First-principles data

With r2SCAN, we obtain for interstitial C near the interface of nitrided SiO2 on the polar faces of 4H-SiC (2.2 Å into the amorphous SiO2 from interface 2, the C face, (000-1), of 4H-SiC against nitrided SiO2, bonded to 1 O + 1 Si at charge +2, bonded to 1 O + 2 Si at charge -2) (remark: one site in one model; includes a wider rearrangement of the stack; not converged with the cell's size; the same calculation in HSE06 missed its lab check) a thermodynamic transition level ε(+2/0) relative to the 4H-SiC valence band maximum of 0.57 eV.